Simulation summary

## elementary step Si2H6* → SiH3SiH2* + H* on F-covered Mo(110) with 7.1 preadsorbed F atoms per nm², 1.12 nm² surface supercell
RPBE//rev-vdW-DF2 results
remark: the layer rearranges into a higher form than its reference, and a lower one may exist; an adsorbate has partly split; the barrier may be far too high, as the path may not begin at the reactant's lowest pose
reverse activation barrier from the separately adsorbed products: 1.61 eV